PBEsol predicts that the (001) surface of perovskite YGaO3 (Pnma) (10.5 Å film) has an ionization potential of 6.18 eV.
HISS gives the (100) surface of tetragonal AlAs4In4P (I-4m2) (thickness t = 8.4 Å) an ionization potential of 5.68 eV.
HSE06 gives the (11-20) surface of trigonal Cd3S3TeZn (P3m1) (thickness t = 6.2 Å) an ionization potential of 6.20 eV.
r2SCAN predicts that the (11-20) surface of hexagonal BaCdOPo (P6_3mc) (thickness t = 11.1 Å) has an ionization potential of 4.62 eV.
LDA predicts that the (010) surface of CdHgZnSe3 (Cm) (4.2 Å film) has an ionization potential of 5.76 eV.
r2SCAN gives the (010) surface of RhAsP (P21/c) (11.8 Å film) an ionization potential of 5.04 eV.
HSE06 gives the (110) surface of tetragonal MgN2Zr (I4_1/amd) (thickness t = 14.1 Å) an ionization potential of 4.42 eV.
LDA predicts that an atomically thin sheet of rhombohedral Cl2Ti (R3m) (1 ML) has an ionization potential of 4.46 eV.
r2SCAN gives the (111) surface of vacancy-ordered double perovskite Br6Cs2Hf (thickness t = 12.4 Å) an ionization potential of 6.56 eV.
WC predicts that the (11-20) surface of hexagonal AsLa2Sb (P6_3/mmc) (thickness t = 8.8 Å) has an ionization potential of 3.13 eV.
PBEsol gives the (100) surface of tetragonal CdLi2S4Si (I-4) (thickness t = 5.6 Å) an ionization potential of 5.54 eV.
r2SCAN+rVV10 predicts that the (11-20) surface of MgTi3O6 (R-3) (7.7 Å film) has an ionization potential of 4.12 eV.
HSE06 gives the (100) surface of KZrF5 (Immm) (10.4 Å film) an ionization potential of 9.47 eV.
r2SCAN gives the (11-20) surface of rhombohedral CrKSeTe (R3m) (thickness t = 7.9 Å) an ionization potential of 3.93 eV.
HSE06 predicts that the (110) surface of BaScAuTe3 (Cmcm) (4.2 Å film) (remark: doubtful: the cells may differ in a second way, such as a distortion that only some of them made, so their differences needn't come from the stated change) has an ionization potential of 4.79 eV.
r2SCAN predicts that the (100) surface of tetragonal GeSc2Te4 (I-4m2) (thickness t = 8.7 Å) has an ionization potential of 4.85 eV.